Simulation summary

| Compound | Space group | System | Functional | Remark | Result |
|---|---|---|---|---|---|
| K2HgTe2 | C2/m | (010) surface, 7.0 Å film | HISS | doubtful: it includes the strain energy of another functional's geometry | surface energy γ 0.11 J/m^2 |
| InAlAsSb | Pm | Se substituting for Sb (next to 1 Al and 3 In), 1 in 6 | r2SCAN+D3(BJ)-ATM | doubtful | substitutional energy -0.36 eV |
| Ge<sub>4</sub>MoNb | C2/m | Re<sub>Mo</sub>, 1/6 substitution | HISS | - | near-Fermi-level density of states (DOS, window half-width ≈ 0.4 eV) 0.237 states/eV per atom |
| PbGeP2O8 | C2/c | - | HSE06 | - | theoretical largest energy gap near the Fermi level 5.891 eV; theoretical highest occupied to lowest unoccupied eigenvalue gap 5.891 eV |